Computed values

Within r2SCAN, Ni<sub>9</sub>LaCa<sub>2</sub> (space group R-3m) is found to have an average partial charge on calcium by Bader partitioning of 1.26 e, an average partial charge on lanthanum by Bader partitioning of 1.41 e and an average partial charge on nickel by Bader partitioning of -0.44 e.

Within r2SCAN, Rh2IrIn4 (space group R-3m) is found to have a plasma frequency ω<sub>p</sub> of 4.85 eV, an rms band velocity at the Fermi level of 5.95 ×10⁵ m/s, an electrical resistivity times electron MFP of 13.1 ×10⁻¹⁶ Ω m², a minimum plasma frequency of 3.71 eV, a maximum Drude plasma frequency of 5.33 eV and an electrical resistivity times electron mean free path (ρ·λ) for transport along the best axis of 10.5 ×10⁻¹⁶ Ω m².